Formula & System & Method & Remark & log10 of the reverse rate constant in s⁻¹ at 300 °C, per site at unit coverages \\
\hline
the reaction SiH4* → SiH3* + H* on Mo(110) precovered with 10.7 O per nm² & 1.12 nm² cell & harmonic transition-state theory on rev-vdW-DF2 & this method missed its lab check on clean surfaces' barriers; the layer rearranges into a lower form than its reference; the layer rearranges into a higher form than its reference, and a lower one may exist; an adsorbed state may be short-lived; the layer has a lower arrangement that the search missed & -0.5 \\
reaction of adsorbed cyclo[C(C(C)(CH2))CCHC(CH2)CHCH] with adsorbed O to adsorbed cyclo[C(C(C)(CH2))CCC(CH2)CHCH] and OH on Ru(10-15) & - & harmonic transition-state theory on optB88-vdW//rev-vdW-DF2 & the same calculation in rev-vdW-DF2 missed its lab check on barriers & 2.0 \\